First-principles data

Crystal	Space group	System	Theory	Remark	Result
tetragonal WSi2	I4/mmm, tetragonal	free-standing (110) nanofilm (thickness 0.91 nm), 4 monolayers	PBEsol on rescaled r2SCAN geometries	this method missed its lab check on elements' work functions	electron work function 4.42 eV
gaseous BMe2(OEt)⁺	-	doublet, cation of: ethoxydimethylborane	ωB97X-D3(BJ)	-	shortest center-to-ligand B-C distance 1.589 Å; longest center-to-ligand B–C distance 1.744 Å; boron–oxygen distance 1.277 Å; angle subtended at B by two C atoms 108 degrees; minimum bond angle θ(C–B–O) 119 degrees; maximum C-B-O angle 133 degrees
beta-Si3N4	P63/m	Ge on Si's site next to O on N's site, charge 0, spin 1/2, on the N site with 3 Si at a mean 1.73 Å, about Cs symmetry	r2SCAN on HSE06 geometries	this charge is never the stable one	total net spin on germanium atoms 0.51 electrons; total net spin on nitrogen atoms 0.46 electrons; total net spin on oxygen atoms 0.00 electrons; total net spin on silicon atoms 0.03 electrons
2H-WS2	P63/mmc, hexagonal	scandium substituting for tungsten	r2SCAN+rVV10 with HSE06 band edges	a charge may not be stable; this method missed its lab check	lowest value of q among the stable charge states -3 e